Calculated properties

Q: What does r2SCAN+rVV10 give for the (100) ordered Cd0.75Zn0.25S surface (P-43m, cubic)?
A: The surface energy σ is 0.8 J m-2.

Q: What does r2SCAN+rVV10 give for the (11-21) surface of LiAsF6·3H2O (P63mc)?
A: The surface energy σ is 0.3 J m-2.

Q: What does r²SCAN give for the (110) ZnGaAlO4 surface (Imma, orthorhombic) (remark: may be polar)?
A: The surface energy σ is 2.0 J m-2.

Task: estimate the r²SCAN result for the (110) ZrMn4Ga4Al4 surface (I4/mmm, tetragonal).
Answer: surface energy σ 1.6 J m-2

Q: What does r²SCAN give for the (111) surface of Hf8ON2 (C2/m)?
A: The surface energy σ is 2.2 J m-2.

Q: What does r²SCAN give for the (11-20) Sc3IrZn2 surface (P-3m1, trigonal)?
A: The surface energy σ is 1.5 J m-2.

Task: estimate the r2SCAN+rVV10 result for the (22-1) HgZn2Te3 surface (Cc, monoclinic).
Answer: surface energy σ 0.5 J m-2

Q: What does r²SCAN give for the (311) surface of Zr2Al3 (Fdd2)?
A: The surface energy σ is 2.0 J m-2.

Task: estimate the r2SCAN+rVV10 result for the (100) Cd3Te2Se surface (Imm2, orthorhombic).
Answer: surface energy σ 0.4 J m-2

Q: What does r²SCAN give for the (112) TiRhSi surface (Pnma, orthorhombic)?
A: The surface energy σ is 2.1 J m-2.

Q: What does r²SCAN give for the (102) surface of LiCuIn2Se4 (I-4)?
A: The surface energy σ is 0.5 J m-2.

Q: What does r2SCAN+rVV10 give for the (011) Ca2Pd3 surface (Immm, orthorhombic)?
A: The surface energy σ is 1.2 J m-2.

Q: What does r2SCAN+rVV10 give for the (01-18) ordered Hg0.5Cd0.5Te surface (R3m, rhombohedral)?
A: The surface energy σ is 0.3 J m-2.

Task: estimate the r²SCAN result for the (101) Sr2CaSn2N2 surface (P2_1/m, monoclinic).
Answer: surface energy σ 0.7 J m-2

Q: What does r2SCAN+rVV10 give for the (0001) face of Ag3BO3 (silver orthoborate) (R-3c, rhombohedral)?
A: The surface energy σ is 0.9 J m-2.

Task: estimate the r²SCAN result for the (101) La4O4Se2S surface (Amm2, orthorhombic).
Answer: surface energy σ 0.7 J m-2

Task: estimate the r²SCAN result for the (131) surface of Ca2Si3 (Cmcm).
Answer: surface energy σ 0.6 J m-2

Q: What does r2SCAN+rVV10 give for the (0001) surface of GeS2 (R-3m)?
A: The surface energy σ is 0.1 J m-2.

Task: estimate the PBEsol result for the (100) surface of RbPO2F2 (Pnma).
Answer: surface energy σ 0.1 J m-2

Task: estimate the r2SCAN+rVV10 result for the (001) SrYCuTe3 surface (Cmcm, orthorhombic).
Answer: surface energy σ 0.6 J m-2

Task: estimate the r2SCAN+rVV10 result for the (0001) Hg2In2Te surface (R-3m, rhombohedral).
Answer: surface energy σ 0.6 J m-2

Task: estimate the r2SCAN+rVV10 result for the (10-10) Hf5ZnSb3 surface (P6_3/mcm, hexagonal).
Answer: surface energy σ 1.4 J m-2

Task: estimate the r²SCAN result for the (20-21) wurtzite cadmium(II) oxide surface (P6_3mc, hexagonal) (remark: may be polar).
Answer: surface energy σ 1.1 J m-2
In experiments on CdO (Fm-3m), the mean surface energy is 0.5 J/m² (rough surface enthalpy from heat of dissolution of powder, heat of solution calorimetry).

Task: estimate the r²SCAN result for the (102) surface of MnFe2Co3 (P4/mmm).
Answer: surface energy σ 2.8 J m-2

Task: estimate the r2SCAN+rVV10 result for the (103) surface of CuMg2AlSe4 (I-42m).
Answer: surface energy σ 0.7 J m-2

Task: estimate the r2SCAN+rVV10 result for the (001) face of La2SiO5 (lanthanum oxyorthosilicate) (C2/c, monoclinic).
Answer: surface energy σ 1.1 J m-2

Q: What does r²SCAN give for the (101) surface of Sc5SbSe5 (C2/m)?
A: The surface energy σ is 0.5 J m-2.

Q: What does r²SCAN give for the (110) CuCd2InSe4 surface (I-42m, tetragonal)?
A: The surface energy σ is 0.4 J m-2.

Task: estimate the r2SCAN+rVV10 result for the (112) Li2HgBi surface (I4/mmm, tetragonal).
Answer: surface energy σ 0.5 J m-2

Q: What does r²SCAN give for the (10-10) K6CoS4 surface (P6_3mc, hexagonal)?
A: The surface energy σ is 0.3 J m-2.

Q: What does r²SCAN give for the (0001) ordered YMg0.5Zn1.5 surface (P-3m1, trigonal)?
A: The surface energy σ is 1.2 J m-2.

Task: estimate the r²SCAN result for the (311) η-Ti3NiAl2N surface (non-spin-polarized).
Answer: surface energy σ 2.4 J m-2